First-principles data

monoclinic NiMnFeS3 [P21/m, #11] by r²SCAN+rVV10 -> calculated band gap 0.00 eV
trigonal GaPaSnO6 [P-31c, #163] by HSE06 hybrid DFT -> calculated least direct gap 4.85 eV, calculated band gap with spin-orbit coupling 4.59 eV, calculated least direct gap with spin-orbit coupling 4.66 eV
PbReO4I [Pmn21] by r2SCAN meta-GGA -> mean electron effective mass 2.90 electron masses
orthorhombic ZrNiB4 [Cmmm, #65] by r2SCAN meta-GGA -> wavelength (dip in reflectance) 440 nm, reflectance (dip in reflectance) 40 %
monoclinic Ra3Y2Cu2PtO10 [C2/m, #12] by r2SCAN meta-GGA -> mean electron effective mass 32.00 electron masses
trigonal NaScVBr6 [P-31c, #163] by r²SCAN+U+rVV10 -> quadrupole coupling size (Sc) 0.282 MHz, highest NQR line (Sc) 0.060 MHz, field gradient Vzz (V) -0.133 ×10²¹ V/m², field gradient's asymmetry (V) 0.00, quadrupole coupling size (V) 0.167 MHz, highest NQR line (V) 0.036 MHz
trigonal Tb2SiI2 [P-3m1, #164] by r²SCAN+rVV10 shifted to the HSE06 gap -> refractive index at long wavelengths 3.69, electronic permittivity 13.6, refractive index at 589 nm 2.33, birefringence at long wavelengths 1.214, birefringence at 589 nm 1.552, onset of direct absorption at 1 per μm 0.74 eV
triclinic Ga8Al [P-1, #2] by r2SCAN meta-GGA -> permittivity at 633 nm (ε1) -42, permittivity at 633 nm (ε2) 34